Calculated properties

CoWN2 in P6_3/mmc / r²SCAN / E_f -0.36 eV per atom
yttrium zirconate pyrochlore / r2SCAN+rVV10 / volume 13.0 Å³/atom
Y4BiSb3 in P63/mmc / r²SCAN / volumetric mass density 6.32 g/cm^3 / energy above the convex hull of competing phases 12 meV per atom / E_coh per atom 4.62 eV per atom / N(EF) 0.15 per eV per atom
MgNb2Ir2Zn3(101) surface in I-42d / r²SCAN (remark: may be polar) / surface energy per unit area 2.07 J m⁻²
Cd4ZnTe5 in R3m / HSE06+D3 / E_f -0.47 eV per atom
Mg4NiRh6As6 in I-4m2 / r²SCAN / E_f -0.67 eV per atom
CaNdAlO4 in Cmcm / HSE (remark: 4f levels left out) / calculated lowest direct bandgap 4.69 eV
Fe4GaAl5 in Pmmm / r²SCAN / maximum atomic magnetic moment μ_max 2.27 Bohr magnetons / saturation magnetization 0.00 T / absolute spin polarisation at the Fermi level 0.00 % / ferromagnetic stabilization energy relative to the lowest competing magnetic order -86 meV per magnetic atom
Sb4TeSe5 in C2/m, elements: metals / r2SCAN+rVV10 / lowest formation energy of an AB + BA antisite defect pair 1.33 eV
AgNb3Se6 in Cmc2_1, element: Ag, temperature: 600, vacancies: 0 / PET-OMat corrected by r2SCAN, by classical dynamics / log₁₀ of the 600 K Ag self-diffusivity D* (defect-free lattice, may be an upper limit) -4.86 log₁₀ of cm²/s / activation energy for Ag diffusion in the perfect crystal from MD with a DFT-corrected potential 0.24 eV
RuPt8 in P-31m / r²SCAN / E_f 0.00 eV per atom
InAlS3(21-30) surface in P6_1 / r²SCAN / surface energy per unit area 0.51 J m⁻²